DFT results

| formula | system | method | remark | Hf 4f XPS chemical shift relative to the defect-free host [eV] | initial-state term of ΔEB(Hf 4f) (defective minus perfect crystal) [eV] | core-hole screening component of the hafnium 4f XPS chemical shift vs. the defect-free crystal [eV] |
|---|---|---|---|---|---|---|
| monoclinic hafnium(IV) oxide | Ti in an interstitial position (Ti(i)), charge +4, atom: Hf with 7 O at 1.96 to 2.38 Å and 1 Ti at 2.62 Å, 2.6 Å from the defect | r²SCAN ΔSCF | such values missed their lab check, which had only other elements; the frozen core may make Hf's shifts 10 to 20% too large | 0.97 | 1.01 | -0.04 |